At the transition-state theory on optB88-vdW//r2SCAN+rVV10 (no better than guessing on published processes) level, the initial uptake of MoCl5 after the inhibitor aniline (100 Pa; a full layer wherever it stays) on bare Mo(110) versus AlN(0001), with NH2 on three in four of the top Al atoms and NH3 on the rest (precursor at 10 Pa) (remark: r2SCAN+rVV10 missed its lab check on sticking probabilities; first steps on ideal surfaces, not a film's selectivity; the limits are for a further step that takes 1 s or no time; this approach missed its lab check on selectivity; uptake on AlN may be too low) shows a lower limit of log10 of the uptake rate on Mo(110) over that on AlN (400 °C) of 1.9 and a upper limit of log10 of the uptake rate on Mo(110) over that on AlN (400 °C) of 3.4.